First-principles data

Crystal & Space group & lab value & Method & Result \\
\hline
Gd2O3 & Pnma & - & DFT-PBE & maximum magnetic moment on an individual atom 6.80 μ_B; magnetic polarization J 0.00 T; energy gain of the FM state over the most stable alternative spin configuration -7 meV per magnetic atom \\
AlSi2O5(OH) & P1 & AlSi2O5(OH) (pyrophyllite, P-1): density = 2.85 g/cm³ (mineral specific gravity) & r²SCAN+D4 & volumetric mass density 2.50 g/cm^3; energy relative to competing phases 60 meV atom⁻¹ \\
Be2ZrN2 & P63/mmc & - & DFT-r2SCAN & ΔEf -1.25 eV atom⁻¹ \\
Ti3Zn2B5 & R-3m & - & DFT-PBE & mean atomic volume 10.6 Å3/atom \\
NaBiTi2O6 & Amm2 & - & r²SCAN+rVV10 & mean atomic volume 11.7 Å3/atom \\
SrPbCu2O4 & Imm2 & - & DFT-r2SCAN & volumetric mass density 7.46 g/cm^3; E_coh 4.36 eV atom⁻¹; DOS at EF 0.092 per eV per atom \\
Li2SiF6 & P21212 & - & DD-r²SCANH & DD-r2SCANH minimum direct gap minus fundamental gap 0.00 eV \\
AgHgI3 & Cc & - & r²SCAN+rVV10 & mean atomic volume 37.3 Å3/atom \\